DFT results

[HSE06] Pca2₁ ZrO₂ with 12.5% Gd on cation sites, compensated by vacancies on 3.12% of O sites, stress-free, one quasi-random Zr28Gd4O62 cell (remark: not checked against measurements; a more distorted form of the stress-free polar phase is lower; 4f levels left out): calculated band gap (counting any defect levels) = 5.11 eV
[r²SCAN+rVV10] 5-layer stack of WSe2 in AbA CaC AbA BcB CbC stacking, sites lettered from the bottom, anions in capitals (remark: not checked against measurements): calculated band gap = 1.23 eV
[HSE06 on r²SCAN+rVV10 geometries] rutile TiO₂ supercell (8 formula units) with 2 P substituting for Ti and 2 N for O, lowest arrangement found, stress-free, space group C2 (remark: not checked against measurements; the rutile cell is partly reconstructed): calculated band gap = 3.68 eV
[HSE06 on r²SCAN+rVV10 geometries] monolayer of GeSe isostructural with SnS, at +2% strain along the armchair axis with the other axis held, relaxed from a polar start (remark: not checked against measurements): calculated band gap = 2.05 eV
[PBEsol] tetragonal (P42/nmc) ZrO2 with Si on 6.25% of the cation sites, clamped to the polar phase's (001) plane at -2% biaxial strain, in its own lowest orientation, one quasi-random Zr30Si2O64 cell (remark: not checked against measurements): calculated band gap (counting any defect levels) = 4.06 eV
[DD-PBE0 on r²SCAN+rVV10 geometries] rutile-phase TiO₂, (001) film clamped to the lattice of WO2, space group I-4 (remark: not checked against measurements): calculated band gap = 3.84 eV
[HSE06 on r²SCAN+rVV10 geometries] zinc and hafnium co-doped AlN, hexagonal BN-like polymorph with planarity enforced, 4.17% and 4.17% of cation sites respectively, stress-free, one quasi-random Al44Zn2Hf2N48 cell (remark: this method missed its lab check): calculated band gap (counting any defect levels) = 4.32 eV
[r2SCAN] polar o-HfO₂ with 6.25% of the cations replaced by Ti, (111) film at 0% biaxial strain, one quasi-random Hf30Ti2O64 cell (remark: not checked against measurements): calculated band gap (counting any defect levels) = 3.38 eV
[HSE06] Ti-doped monoclinic Hf₀.₅Zr₀.₅O₂ (P21/c) with 37.5% of cation sites substituted, stress-free, one quasi-random Ti12Hf10Zr10O64 cell (remark: not checked against measurements): calculated band gap (counting any defect levels) = 4.49 eV
[HSE06 on r²SCAN+rVV10 geometries] hexagonal wurtzite GaN having Be on 12.5% of its cation sites and compensating vacancies on 4.17% of its N sites, stress-free, one quasi-random Ga42Be6N46 cell (remark: this method missed its lab check): calculated band gap (counting any defect levels) = 2.32 eV
[HSE06 on r²SCAN+rVV10 geometries] polar orthorhombic (Pca21) HfO2 with Sn on 6.25% of the cation sites, stress-free, one quasi-random Hf30Sn2O64 cell, uniform polarization reversal through the tetragonal structure: calculated band gap (at the transition state) = 5.80 eV
[r²SCAN+rVV10] rock salt Zn0.67Mg0.33O with uncompensated vacancies on 6.25% of the O sites, stress-free, one quasi-random Zn32Mg16O45 cell (remark: the same calculation in HSE06 missed its lab check): calculated band gap (counting any defect levels) = 1.16 eV
[r2SCAN] (In, La)-codoped w-AlN with In on 4.17% and La on 4.17% of cation sites, stress-free, one quasi-random Al44In2La2N48 cell (remark: the same calculation in HSE06 missed its lab check): calculated band gap (counting any defect levels) = 3.54 eV
[HSE06 on r²SCAN+rVV10 geometries] non-polar orthorhombic (Pbcn) HfO2 with Sc on 6.25% of the cation sites, compensating vacancies on 1.56% of the O sites and uncompensated vacancies on 1.56% of the O sites, stress-free, one quasi-random Hf30Sc2O62 cell (remark: not checked against measurements): calculated band gap (counting any defect levels) = 2.27 eV
[DD-PBE0 on r²SCAN+rVV10 geometries] rutile-phase TiO₂, (110) film clamped to the lattice of SnO2, space group Ima2 (remark: not checked against measurements): calculated band gap = 3.40 eV
[HSE06 on r²SCAN+rVV10 geometries] HfO₂ in space group Pca2₁ (No. 29), (001) film at 0% biaxial strain, uniform polarization reversal with oxygen crossing the cation planes, through Pbcm: calculated band gap (at the transition state) = 5.97 eV
[HSE06 on r²SCAN+rVV10 geometries] a bilayer of α-In2Se3 (fourfold side down) on α-In2Se3 (fourfold side up) in AcBbA BcCaB stacking, sites lettered from the bottom, anions in capitals (remark: not checked against measurements; a layer's own planes slip at some shifts, so it may keep its form only by symmetry): calculated band gap = 1.28 eV
[HSE06 on r²SCAN+rVV10 geometries] layered hexagonal (held flat) AlN with In on 16.7% of the cation sites, with the dopants confined to every second basal plane, stress-free, Al40In8N48 cell (remark: this method missed its lab check): calculated band gap (counting any defect levels) = 3.53 eV
[r2SCAN] single-layer SnS with the SnS structure, at +2% strain along the zigzag axis with the other axis held, relaxed from a polar start (remark: not checked against measurements): calculated band gap = 2.02 eV
[HSE06 on r²SCAN+rVV10 geometries] P21/c Hf₀.₅Zr₀.₅O₂ with 6.25% of the cations replaced by La, charge-balanced by O vacancies at 1.56% site concentration, clamped to the polar phase's (001) plane at 0% biaxial strain, in its own lowest orientation, one quasi-random Hf15Zr15La2O63 cell (remark: not checked against measurements): calculated band gap (counting any defect levels) = 5.07 eV
[rev-vdW-DF2 with spin-orbit coupling] monolayer MoS2 on a polar monolayer of CuInP2S6, 2×2 on 1×1 cells, the polar layer strained to fit, the polar layer's dipole towards MoS2, which lies on its side with the Cu (remark: not checked against measurements): calculated band gap = 1.24 eV
[HSE06 on r²SCAN+rVV10 geometries] anatase TiO₂ co-doped with 1 In substituting for Ti and 1 interstitial H per 8 formula units, lowest arrangement found, stress-free, space group Cm (remark: not checked against measurements): calculated band gap = 3.67 eV
[r²SCAN+rVV10] (Zn, Si)-codoped w-GaN with Zn on 25% and Si on 25% of cation sites, stress-free, one quasi-random Ga24Zn12Si12N48 cell (remark: the same calculation in HSE06 missed its lab check): calculated band gap (counting any defect levels) = 1.75 eV
[HSE06] polar orthorhombic (Pca21) ZrO2 with C on 3.12% of the cation sites, stress-free, one quasi-random Zr31CO64 cell (remark: not checked against measurements): calculated band gap (counting any defect levels) = 5.31 eV